Simulation summary

With HSE06-D3(BJ)//r2SCAN+rVV10 with a CCSD(T) cluster correction, we obtain for the etch step (*Si)GeHCl2 → *SiH + GeCl2(g) (GeCl2 leaving) on H/Si(111) at a coverage of one H on every top-layer Si atom (1.15 nm² cell) (remark: r2SCAN+rVV10 missed its lab check on barriers) an E$_{a}$ of 1.73 eV and an E$_{a}$,rev (from adsorbed products) of 1.12 eV.
With HSE06-D3(BJ)//r2SCAN+rVV10, we obtain for the reaction O-Hf(C5H5)(OH)2* + H2O → O-Hf(OH)3* + CpH (co-reactant's ligand exchange; following O-H* + HfCp(NMe2)3 → O-Hf(C5H5)(NMe2)2* + HNMe2 and then O-Hf(C5H5)(NMe2)2* + H2O → O-Hf(C5H5)(NMe2)(OH)* + HNMe2 and then O-Hf(C5H5)(NMe2)(OH)* + H2O → O-Hf(C5H5)(OH)2* + HNMe2; the grafted Hf is bonded to one O of the surface) on α-cristobalite SiO$_{2}$(101) with 4.9 Q3 silanols (single Si-OH) per nm² (1.63 nm² cell) (remark: r2SCAN+rVV10 missed its lab check on barriers; a higher saddle may lie on the way) an E$_{a}$ (relative to the adsorbed state) of 1.40 eV, a transition-state energy relative to the separated reactants of 0.66 eV and an E$_{a}$,rev (from adsorbed products) of 0.66 eV.